KAgO2 (Cmcm) / r2SCAN+rVV10 / net magnetic moment: 0.00 μB per atom
KFe3SiO7 (P3) / r²SCAN / net magnetic moment: 0.42 μB per atom